Computed values

formula & case & functional & remark & reaction enthalpy at 298 K [eV] \\
\hline
the reaction 1/2 [RhCl(PF3)2]2(g) + 1/4 CH3OH(g) → Rh(s) + 2 PF3(g) + 1/4 CO(g) + HCl(g) & - & ωB97M-V with measured sublimation enthalpies & this method missed its lab check & 0.89 \\
reaction 5/2 Al(C2H5)3(g) + 1/2 [RuF5]2(g) → Ru(s) + 5/2 Al(C2H5)2F(g) + 5/2 C2H4(g) + 5/2 HF(g) & - & ωB97M-V with measured sublimation enthalpies & this method missed its lab check & -6.36 \\
the reaction Ni(Me-amd)2(g) + 4 (CH3)2NNH2(g) → Ni(s) + 2 C2H2(g) + 12 HCN(g) + 17 H2(g) & Me-amd: N,N'-dimethylacetamidinate & CCSD(T) with measured sublimation enthalpies & - & 16.45 \\
reaction Ti(N(CH3)2)4(g) + Si2H6(g) → TiSi2(s) + 2 HN(CH3)2(g) + 2 CH3NCH2(g) + 3 H2(g) & - & CCSD(T) with measured sublimation enthalpies and rev-vdW-DF2's formation energy of the solid & - & 1.52 \\
the reaction Pt(CH3)3Cp(g) + CH3CH(CH3)OH(g) → Pt(s) + CH3C(CH3)O(g) + 4 C2H2(g) + 4 H2(g) & - & ωB97M(2) with measured sublimation enthalpies & the same calculation in ωB97M-V missed its lab check & 8.18 \\
reaction Ni(Me-amd)2(g) + Si2H6(g) → NiSi2(s) + 2 CH3NC(CH3)NCH2(g) + 4 H2(g) & Me-amd: N,N'-dimethylacetamidinate & CCSD(T) with measured sublimation enthalpies and rev-vdW-DF2's formation energy of the solid & - & 0.07 \\